Computed values

KCoTiS3 (potassium cobalt titanium sulfide) in P21/m by r2SCAN -> electron band mass 1.10 mₑ
AsS in Pbcn by r²SCAN+rVV10 -> electron band mass 0.36 mₑ
Th3PuO8 in R-3m by r2SCAN -> electron band mass 9.30 mₑ
VF4 (vanadium fluoride) in Pnnm by r²SCAN+U+rVV10 -> electron band mass 9.10 mₑ